compound & space group & case & theory & result \\
\hline
ZrGeO$_4$ & P$\bar{4}$m2, no. 115 & - & DFT-r2SCAN & calculated smallest direct gap 1.465 eV \\
Sc4AlN5 & C2/m & +2% biaxial strain in the (010) plane & DFT-PBE & calculated band gap 0.3 eV \\